First-principles data

alpha-MoGe2(001) slab, 4.3-Å-thick slab | MACE-MPA-0 (machine-learned potential) | surface energy: 1.78 J/m²
PbSbS2Br(100) slab [No. 12], 6.8-Å-thick slab | MACE-MPA-0+D3(BJ) (machine-learned potential) | surface energy: 0.43 J/m²
Cd3STe2(100) slab [No. 119], 4.5-Å-thick slab | PET-MAD-S 1.6 (machine-learned potential) | surface energy: 0.26 J/m²
PtPdSe4(010) slab [No. 14], 11.8-Å-thick slab | DFT-r2SCAN (remark: doubtful: it includes the strain energy of another functional's geometry) | surface energy: 0.64 J/m²
B1 CdO(110) slab, 15.2-Å-thick slab | LDA (VWN) (remark: doubtful: it includes the strain energy of another functional's geometry) | surface energy: 1.52 J/m²; vs experiment: CdO (Fm-3m): mean surface energy 0.5 J/m² (rough surface enthalpy from heat of dissolution of powder, heat of solution calorimetry)
CsRbSnF6 [P3m1], (11-20) surface, 12.4 Å film | revPBE (remark: doubtful: it includes the strain energy of another functional's geometry) | surface energy: 0.34 J/m²
Ga2AlN3 [Immm], (010) surface, 6.2 Å film | DFT-PBEsol | surface energy: 1.19 J/m²
wurtzite InSb(10-10) slab, 15.7-Å-thick slab | DFT (LDA) | surface energy: 0.45 J/m²